DFT results

| Crystal | Case | Functional | Remark | ¹¹⁵In isotropic hyperfine coupling constant [MHz] | Smallest-magnitude principal value of the ¹¹⁵In hyperfine tensor [MHz] | ¹¹⁵In hyperfine coupling tensor principal component (intermediate in magnitude) [MHz] | Principal ¹¹⁵In hyperfine coupling constant of greatest magnitude [MHz] |
|---|---|---|---|---|---|---|---|
| amorphous form of InGaZnO4 | In atom (neighbours O at 2.13, 2.13, 2.18, 2.20, 2.23 and 2.37 Å; nearest metal Ga at 2.99 Å; 4.37 Å from the defect) at interstitial H (charge 0; as H on metal; nearest metals Zn at 1.7 Å, In at 2.2 Å, Ga at 2.7 Å, Ga at 3.1 Å and Ga at 3.2 Å) | r2SCAN meta-GGA | a learned potential made the glass; the structure isn't a minimum in HSE06; this method's Ga and In couplings were 30 to 70% too small in two measured radicals; the isotropic part lacks core polarization; this form is never the stable one in HSE06 | -24.4 | -23.9 | -24.6 | -24.8 |